According to PBEsol, BaSr5Zr6O18 [#187] (remark: doubtful: the cell and its end members may not have kept one structure) has a formation energy referenced to the P63/mmc phases of BaZrO3 and SrZrO3 of -0.636 meV per atom.